Computed values

Compound	Theory	Remark	Upper limit of log10 k∞ (k∞ in s⁻¹) at 200 °C	Upper limit of log10 k∞ (k∞ in s⁻¹) at 300 °C	Upper limit of log10 k∞ (k∞ in s⁻¹) at 400 °C
gas-phase reaction Zr(MeCp)Et3 → Zr(MeCp)Et2 + Et	a collision-limit estimate on ωB97M-V//PBE0-D3(BJ)	not checked against measurements	-9.4	-4.3	-0.7
gas-phase reaction VMeCl3 → VCl3 + Me	a collision-limit estimate on r2SCAN-D4//PBE0-D3(BJ)	not checked against measurements	-2.7	0.8	3.3